Calculated properties

Task: estimate the r²SCAN result for Sr2AuF6 in Cmce.
Answer: distance to the convex hull 40 meV per atom, atomisation energy per atom 4.53 eV per atom, density ρ 5.60 g/cc and formation energy per atom including spin-orbit coupling -3.166 eV per atom

Q: What does r²SCAN give for Zr6TiNb in I4/mmm?
A: The heat of formation is 0.1 eV per atom.

Q: What does r²SCAN+U give for selenate jarosite RbFe₃(SeO₄)₂(OH)₆?
A: The mean Bader basin volume V_Bader of Rb is 21.9 Å3, the mean Bader basin volume V_Bader of Fe is 7.6 Å3, the mean Bader basin volume V_Bader of H is 2.1 Å3, the mean Bader basin volume V_Bader of Se is 8.4 Å3 and the mean Bader basin volume V_Bader of O is 15.2 Å3.

Task: estimate the r²SCAN result for Na3LiMo2O8·6H2O in R3c.
Answer: calculated bandgap energy 5.1 eV

Q: What does r²SCAN+rVV10 shifted to the HSE06 gap give for Rb2K2HgAs2 in R-3m?
A: The calculated energy difference ΔE (absorption onset minus band gap) is 0.77 eV, the direct-transition absorption onset at α = 10 × 10⁴ cm⁻¹ is 2.51 eV, the coefficient of direct absorption for 589 nm light is 1.0 per μm and the η_max of an ideal 0.5 μm thick solar cell (direct transitions only) is 15.6 %.

Task: estimate the r²SCAN result for tetragonal Ti-Mn compound Ti₄Mn in I4/m.
Answer: shear modulus μ 46.5 GPa, E 125 GPa, lateral contraction ratio ν 0.34, density ρ 5.25 g/cc, bulk modulus of elasticity 130 GPa and universal anisotropy index A^U 1.7

Task: estimate the r²SCAN result for tetragonal La-Ag-In-Sn compound La₂Ag₄InSn₃ in P4̄m2.
Answer: L* value 77, a* value 0.00, b* coordinate in CIELAB colour space 2 and chroma C* 2

Q: What does r²SCAN give for hexagonal Nd-Zn-Sn compound NdZnSn in P6₃/mmc?
A: The absorption cross section per particle volume (C_abs/V) for a small sphere immersed in water, 400 to 700 nm is 13 μm²/μm³ and the absorption cross section per particle volume (C_abs/V) for a small sphere immersed in water, 700 to 1350 nm is 3.2 μm²/μm³.

Q: What does r²SCAN+rVV10 give for hexagonal lanthanum palladium antimonide (LaPdSb) in P6₃mc?
A: The mean atomic volume is 25 Å³ per atom.

Task: estimate the r²SCAN result for rhombohedral Cs₂Sn(IO₃)₆ in R3̄.
Answer: first-order pressure coefficient of the electronic gap -77.6 meV/GPa, calculated ∂E_g/∂(ln V) 1.94 eV, calculated change in the smallest direct energy gap per unit volumetric strain -0.34 eV and bulk modulus of elasticity 25.0 GPa

Q: What does r²SCAN+rVV10 give for monoclinic AgBi(IO₃)₄ in Cc?
A: The mean atomic volume is 15 Å³ per atom.

Task: estimate the r²SCAN+rVV10 result for rhombohedral ordered TlIn₀.₅Ga₀.₅Cl₃ in R3̄.
Answer: hole eff. mass (ab plane) 1.2 m_e and hole effective mass along [001] 1.8 m_e